DFT results

With r2SCAN+SOC, we obtain for SrRh6SiAs3 (space group #187) a DOS within ~0.4 eV of E_F of 0.433 states/eV per atom. With MS-B86bl, we obtain for Ag3TeS3 (space group #11) a DOS within ~0.4 eV of E_F of 0.215 states/eV per atom. Calculations on the point defect Mg_{Sc} (next to 6 Cl) in Sc7BCl12 (space group #148) (site fraction 1/14) with r2SCAN yield a DOS within ~0.4 eV of E_F of 0.399 states/eV per atom. With HSE06, we obtain for the point defect V_{Ti}[0] (5-fold site) in BaTi4O6 (space group #123) (33-atom supercell) a DOS within ~0.4 eV of E_F of 0.225 states/eV per atom. Calculations on Sr2Pt3AgGe4 (space group #21) with r2SCAN+SOC yield a DOS within ~0.4 eV of E_F of 0.424 states/eV per atom. Calculations on K3ZrNb2O9 (space group #164) with PBEsol yield a DOS within ~0.4 eV of E_F of 0.390 states/eV per atom. Calculations on the point defect Ge_{Al} in ThNiAl (space group #157) (site fraction 1/9) with r2SCAN+rVV10+SOC yield a DOS within ~0.4 eV of E_F of 0.538 states/eV per atom. With r2SCAN-L, we obtain for S substituting for N in Ti4MoC4N (space group R-3m) (1 in 4) a DOS within ~0.4 eV of E_F of 0.388 states/eV per atom. Calculations on CrIr5 (space group #38) with LDA yield a DOS within ~0.4 eV of E_F of 0.931 states/eV per atom. With r2SCAN, we obtain for BaRu2Ge2 (space group #70) a DOS within ~0.4 eV of E_F of 0.310 states/eV per atom. With PBEsol, we obtain for the point defect Co_{Fe}[0] in TiFe2Co5 (space group #139) (32-atom supercell) a DOS within ~0.4 eV of E_F of 0.989 states/eV per atom, a degree of spin polarisation around E_F of -58.22 %, a total spin moment m_s of the cell of 42.43 μB and a highest spin magnetic moment among all atomic sites of 2.677 μB. Calculations on a neutral Au vacancy in Ni5AuSn2 (space group Ama2) (48-atom cell) with PBEsol yield a DOS within ~0.4 eV of E_F of 0.727 states/eV per atom. With r2SCAN, we obtain for the point defect F_{C} in Ti4ZnGeC2 (space group #187) (site fraction 1/8) a DOS within ~0.4 eV of E_F of 0.464 states/eV per atom. Calculations on the point defect V_{Rh}[0] in Nb6MnRh (space group #200) (32-atom supercell) with HISS yield a DOS within ~0.4 eV of E_F of 0.656 states/eV per atom. With PBEsol, we obtain for La3Ir3Ga2 (space group #11) a DOS within ~0.4 eV of E_F of 0.654 states/eV per atom. With LDA, we obtain for the point defect Ge_{As} in In2PAs (space group #123) (site fraction 1/8) a DOS within ~0.4 eV of E_F of 0.528 states/eV per atom. With HSE03, we obtain for Hf substituting for Mo in beta-MoGe2 (space group I4/mmm) (1 in 16) a DOS within ~0.4 eV of E_F of 0.214 states/eV per atom. With PBEsol, we obtain for the point defect V_{Nb}[0] in Hf2NbCr2C5 (space group #160) (40-atom supercell) a DOS within ~0.4 eV of E_F of 0.444 states/eV per atom, a degree of spin polarisation around E_F of 24.44 % and a highest spin magnetic moment among all atomic sites of 0.978 μB. Calculations on gamma′-TaCo3 with rev-vdW-DF2 yield a DOS within ~0.4 eV of E_F of 1.092 states/eV per atom. With SG4, we obtain for TaNi6In (space group #123) a DOS within ~0.4 eV of E_F of 0.457 states/eV per atom. With r2SCAN, we obtain for Mg4ZrNb3N8 (space group #166) a DOS within ~0.4 eV of E_F of 0.269 states/eV per atom. With HSE12s, we obtain for the point defect Zn_{Pt}[0] (3-fold site) in Sr3Pt4Zn4 (space group #71) (33-atom supercell) a DOS within ~0.4 eV of E_F of 0.311 states/eV per atom. Calculations on the point defect Co_{Fe} (site 1 of 2) in dhcp FeH (space group #194) (doped with 25% cobalt) with LDA yield a DOS within ~0.4 eV of E_F of 0.599 states/eV per atom, a degree of spin polarisation around E_F of -35.22 %, a total spin moment m_s of the cell of 7.221 μB and a highest spin magnetic moment among all atomic sites of 2.183 μB. With vdW-DF2, we obtain for TaNi (space group P4/nmm) a DOS within ~0.4 eV of E_F of 0.614 states/eV per atom. Calculations on the point defect Ga_{Si} (site 6 of 9) in Sn2Si9C (space group #156) (site fraction 1/27) with MS-B86bl yield a DOS within ~0.4 eV of E_F of 0.073 states/eV per atom. Calculations on the point defect Pt_{Ni} in HfNiSi2 (space group #129) (site fraction 1/8) with r2SCAN+rVV10 yield a DOS within ~0.4 eV of E_F of 0.556 states/eV per atom. With PBEsol, we obtain for the point defect In_{Au} in BaAu3Ga2 (space group #191) (site fraction 1/18) a DOS within ~0.4 eV of E_F of 0.425 states/eV per atom. Calculations on In4Ga3As2Sb5 (space group #1) with r2SCAN-L yield a DOS within ~0.4 eV of E_F of 0.515 states/eV per atom. With r2SCAN+SOC, we obtain for Ga substituting for Si (9-fold site) in Nb5Si3 (space group Fmmm) (1 in 12) a DOS within ~0.4 eV of E_F of 0.362 states/eV per atom. With r2SCAN, we obtain for Bi substituting for Sn in D019 Ti3Sn (space group P63/mmc) (1 in 6) a DOS within ~0.4 eV of E_F of 1.138 states/eV per atom. With r2SCAN, we obtain for Nb5SiAs2 (space group #140) a DOS within ~0.4 eV of E_F of 0.513 states/eV per atom. Calculations on the point defect V_{Ti}[0] (site 3 of 3) in HfTi3C2Si2 (space group #6) (32-atom supercell) with HSE06 yield a DOS within ~0.4 eV of E_F of 0.314 states/eV per atom.